ωB97X-D3(BJ) run on abstraction TiCl4(g) + SiCl3(g) → TiCl3(g) + SiCl4(g) finished: r(Ti–Cl) of the reacting bond in the first reactant = 2.16 angstrom, first-reactant Mayer bond order for the Ti–Cl bond that undergoes reaction = 1.20, Hirshfeld charge q_Ti in reactant 1 = 0.42 e
ωB97X-D3(BJ) run on gaseous TiCl(NMe2)2⁻, triplet, anion of: chlorobis(dimethylamido)titanium (remark: a ground state's spin is unsure) finished: titanium–chlorine distance = 2.388 angstrom, centre-to-ligand Ti–N distance = 2.000 angstrom, narrowest Cl–Ti–N angle = 119 degrees, θ_max(Cl–Ti–N) = 128 degrees, θ(N–Ti–N) = 111 degrees
ωB97X-D3(BJ) run on TiI4 + SiH2Cl2 → TiClI3 + SiH2ClI (gas-phase ligand exchange) finished: new Ti–Cl bond length in the first product = 2.15 angstrom, Ti–Cl Mayer bond order in the first product (new bond) = 1.23, q_Ti (Hirshfeld, product 1) = 0.23 e, r_Si–I (new bond in product 2) = 2.41 angstrom, Si-I Mayer BO (bond formed, product 2) = 1.18, q(Si) (Hirshfeld, second product) = 0.30 e
ωB97X-D3(BJ) run on gaseous TiCl2(OH)⁺, singlet, cation of: dichloro(hydroxo)titanium finished: centre-to-ligand Ti–Cl distance = 2.110 angstrom, titanium–oxygen distance = 1.698 angstrom, θ(Cl–Ti–Cl) = 113 degrees, Cl–Ti–O angle = 113 degrees
ωB97X-D3(BJ) run on the product complex of the gas-phase abstraction TiCl4 + H → TiCl3 + HCl, doublet finished: r_Ti–Cl (bond cleaved in the reaction) = 2.52 angstrom, titanium-chlorine bond order from Mayer analysis for the bond that the reaction breaks = 0.43, r_H–Cl (bond formed during the reaction) = 1.30 angstrom, bond order (Mayer) of the H–Cl bond formed on going from reactants to products = 0.90
ωB97X-D3(BJ) run on gaseous TiCl3I⁻, doublet, anion of: trichloroiodotitanium finished: centre-to-ligand Ti–Cl distance = 2.272 angstrom, titanium–iodine distance = 2.638 angstrom, smallest angle subtended at titanium by two bonded chlorine atoms = 106 degrees, θ_max(Cl–Ti–Cl) = 114 degrees, narrowest Cl–Ti–I angle = 106 degrees, θ_max(Cl–Ti–I) = 110 degrees
ωB97X-D3(BJ) run on gaseous TiCl2(NEtMe), name: dichloro(ethylmethylamido)titanium finished: centre-to-ligand Ti–Cl distance = 2.233 angstrom, titanium–nitrogen distance = 1.853 angstrom, θ(Cl–Ti–Cl) = 124 degrees, Cl–Ti–N angle = 118 degrees
ωB97X-D3(BJ) run on saddle point of the gas-phase TiCl4 + C6H5OH → Ti(OC6H5)Cl3 + HCl reaction, singlet path; second reactant: a molecular model of a phenolic hydroxyl; surface modeled: an oxidised carbon mask, or a resist finished: breaking titanium–chlorine bond distance = 2.63 angstrom, MBO of the breaking Ti–Cl bond = 0.52, breaking hydrogen–oxygen bond distance = 1.27 angstrom, MBO of the breaking H–O bond = 0.32, distance between the Ti and O atoms of the bond being made = 1.91 angstrom, MBO(Ti···O) for the bond being formed = 0.69